## clean β2(2×4) reconstruction of InAs(001), neutral Si atom on In's site, surface cell area 2.96 nm²
r²SCAN+rVV10 results
remark: this method missed its lab check
segregation energy from layer 6 to a fourfold site in layer 2, negative if favored: -0.10 eV
sixth-to-second-layer segregation energy for the threefold site, negative if favorable: 0.06 eV
energy of the atom in the fourth layer relative to the sixth layer: -0.09 eV